Computed values

crystal  system  method  remark  result
amorphous In-Ga oxide (In:Ga = 1:1)  In atom (bonded to 6 O at 2.10 to 2.36 Å) (the lower in coupling of 2 such), defect-free, quenched sample 3  HSE06 on r2SCAN geometries  such values missed their lab check, which had only other elements; a learned potential made the glass  ¹¹⁵In quadrupolar coupling constant C_Q 77 MHz
amorphous Ta2O5 with 4.7 OH per nm²  reaction O-H* + Hf(MeCp)2Me(OMe) → O-Hf(MeCp)2Me* + MeOH (Hf(MeCp)2Me(OMe) = methoxo(methyl)bis(methylcyclopentadienyl)hafnium), 1.27 nm² cell  HSE06-D3(BJ)//r2SCAN+rVV10  r2SCAN+rVV10 missed its lab check on barriers; one patch of a glass that a learned potential made; the slab has a lower form  ETS − E(separated reactants) -1.37 eV
the reaction CHCHCC* → C2H2* + C2* on Al/Rh-terminated RhAl(110)  -  r2SCAN+rVV10//rev-vdW-DF2  not checked against measurements  reaction energy for separately adsorbed reactants and products -0.21 eV
4H polytype of SiC (P6₃mc) in which arsenic occupies 1.56% of the silicon sites (7.6×10²⁰ dopants per cm³)  periodic supercell, dopant charge state q = 0, k site next to 4 C, undoped r2SCAN cell parameters, site point group 3m, SOC not included  HSE06 on r2SCAN geometries  this method missed its lab check; another form is close in energy, and other methods may prefer it  optical effective mass for E ∥ c (pure host, rigid bands, equal electron count) 0.559 m0; basal-plane (⊥ c) electron conductivity mass of the pristine host under equivalent rigid-band n-type doping 0.364 m0
amorphous HfO2 with 6.7 OH per nm²  HfCl4 adsorbed on a full inhibitor layer of trimethoxy(phenyl)silane (bound by SiPh(OMe)3 + H* → SiC8H11O2* + CH4O; 2.5 per nm²), 1.19 nm² cell  optB88-vdW//r2SCAN+rVV10  not checked against measurements; one patch of a glass that a learned potential made  E_ads of the molecule (negative = bound) -0.97 eV
NO on Ni-terminated δ-Ni₂Si(100), axes b < a < c  -  detailed balance with unit sticking on optB88-vdW//rev-vdW-DF2  the same calculation in rev-vdW-DF2 missed its lab check on binding energies  log10 k_des(200 °C) in s⁻¹ -5.6; log10 k_des(300 °C) in s⁻¹ -1.9; log10 k_des(400 °C) in s⁻¹ 0.7
aqueous [Y(C₆H₅O₇)(H₂O)₅] complex  dodecahedral, singlet, ligand bound by 1 alcohol OH and 2 carboxyl O, protonated at coordinated alcohol O; ligand, in any protonation state: citrate  B3LYP-D4/C-PCM with no outer waters  -  highest harmonic frequency 3838 cm^-1
gas-phase dissociation HfF(NMe2)2 → Hf(NMe2)2 + F  -  B2GP-PLYP-D3(BJ)//ωB97X-D3(BJ)  not checked against measurements  bond strength (BDE, 0 K) 6.72 eV